First-principles data

r²SCAN ΔSCF on r²SCAN+rVV10 geometries predicts that a Br atom (bonded to Si) of intact adsorbed SiBr4 on bare Ir(111) (coverage 0.98 per nm²) (remark: not checked against measurements; at best metastable, as a reacted form is lower) has a Br 3d5/2 BE shift, initial-state part (adsorbate-free surface WF added, reference: Br bonded to Si in gas-phase SiBr4) of -0.03 eV. r²SCAN+rVV10 gives a freestanding (0001)-oriented film of wurtzite ZnO (P63mc, 6 cation layers thick) (2×2 cell, adsorbates: OH⁻ (positive face) and H⁺ (negative face), coverage 3 per 36 Å² on each face) (remark: not checked against measurements) an average bond length in cation layer 1 from the positive polar surface of 2.080 Å, an average bond length in cation layer 2 from the positive polar surface of 1.974 Å, an average bond length in cation layer 3 from the positive polar surface of 1.976 Å, an average bond length in cation layer 4 from the positive polar surface of 1.976 Å, an average bond length in cation layer 5 from the positive polar surface of 1.979 Å and an average bond length in cation layer 6 from the positive polar surface of 1.970 Å.